Compound, Case, Theory, Remark, Result
(CH3)3CNH2 on W(110), -, rev-vdW-DF2, this method missed its lab check, "adsorption energy (negative if bound) -1.41 eV; formation energy (against CH4(g), NH3(g) and H2(g)) 1.19 eV"
InMe3 adsorbed on bare C54-TiSi2(001), "coverage 0.64 per nm², intact", r2SCAN+rVV10, "not checked against measurements; the thin slab distorts; the surface is metastable, as it has a lower form; at best metastable, as a reacted form is lower in r2SCAN+rVV10", adsorption energy (negative if bound) -1.76 eV
"CF4 on dehydrated amorphous SiO2 with strained, exposed Si and 1.4 free OH/nm²", associative (non-dissociative) adsorption at 0.69 nm⁻², HSE06-D3//r2SCAN+rVV10, "the same calculation in r2SCAN+rVV10 missed its lab check; one small patch, and a learned potential made the glass; the surface is metastable, as it has a lower form", adsorption energy (negative if bound) -0.23 eV
ZrCl4 adsorbed on monolayer WS2 (freestanding), associative (non-dissociative) adsorption at 0.72 nm⁻², r2SCAN+rVV10, not checked against measurements, adsorption energy (negative if bound) -0.44 eV
"SiH4 adsorbed on fluorinated anatase TiO2(001), with 4.7 terminal F per nm²", associative (non-dissociative) adsorption at 0.78 nm⁻², HSE06-D3//r2SCAN+rVV10, not checked against measurements; the real surface's reconstruction is left out, adsorption energy (negative if bound) -0.32 eV
CH3I on CsCl-type RuSi(110) terminated by both Ru and Si, -, optB88-vdW//rev-vdW-DF2, the same calculation in rev-vdW-DF2 missed its lab check, "adsorption energy (negative if bound) -0.84 eV; formation energy (against CH4(g), HI(g) and H2(g)) -0.20 eV"
SiMe3(OEt) adsorbed on amorphous Al2O3 with 7.2 OH per nm², associative (non-dissociative) adsorption at 0.90 nm⁻², rev-vdW-DF2//r2SCAN+rVV10, "not checked against measurements; one small patch, and a learned potential made the glass; the surface is metastable, as it has a lower form", adsorption energy (negative if bound) -1.06 eV
adsorbed HfI4 on bare Co(0001), associative (non-dissociative) adsorption at 1.19 nm⁻², vdW-DF2, the same calculation in r2SCAN+rVV10 missed its lab check, adsorption energy (negative if bound) -1.85 eV
"GeCl4 adsorbed on bare Ge(100), with buckled dimers (p(2×2))", "coverage 0.78 per nm², intact", rev-vdW-DF2//r2SCAN+rVV10, "the same calculation in r2SCAN+rVV10 missed its lab check; at best metastable, as a reacted form is lower in r2SCAN+rVV10", adsorption energy (negative if bound) -0.43 eV
"H2O adsorbed on Si(100)-(2×1), with one Cl on each dimer atom", "coverage 0.85 per nm², intact", RPA+rSE@PBEsol//r2SCAN+rVV10, not checked against measurements, adsorption energy (negative if bound) -0.43 eV
BH3 adsorbed on Mo(110) precovered with 1.7 (CH3)3CN per nm², 1.75 nm² cell, rev-vdW-DF2, this method missed its lab check on clean surfaces, adsorption energy (negative if bound) -3.02 eV
"NH3 adsorbed on GaAs(100)-(2×2), ending in As dimers with one H each", associative (non-dissociative) adsorption at 0.78 nm⁻², rev-vdW-DF2//r2SCAN+rVV10, not checked against measurements, adsorption energy (negative if bound) -0.28 eV
CH3C(O)CHCO on Cu(111), -, optB88-vdW//rev-vdW-DF2, the same calculation in rev-vdW-DF2 missed its lab check, "adsorption energy (negative if bound) -1.01 eV; formation energy (against CH4(g), H2O(g) and H2(g)) 5.16 eV"
CH3CH2CH2CH3 adsorbed on Al/Ir-terminated IrAl(110), -, optB88-vdW//rev-vdW-DF2, the same calculation in rev-vdW-DF2 missed its lab check, adsorption energy (negative if bound) -0.50 eV; formation energy (against CH4(g) and H2(g)) 1.46 eV
HCl on non-crystalline Si3N4 with surface densities of 4.3 F and 4.3 NH per nm², associative (non-dissociative) adsorption at 0.86 nm⁻², RPA+rSE@PBEsol//r2SCAN+rVV10, "not checked against measurements; one small patch, and a learned potential made the glass; the surface is metastable, as it has a lower form", adsorption energy (negative if bound) -0.36 eV
"hexafluoroacetylacetone (enol) adsorbed on diamond(100)-(2×1), with one H on each dimer atom", associative (non-dissociative) adsorption at 0.99 nm⁻², r2SCAN+rVV10, not checked against measurements, adsorption energy (negative if bound) -0.56 eV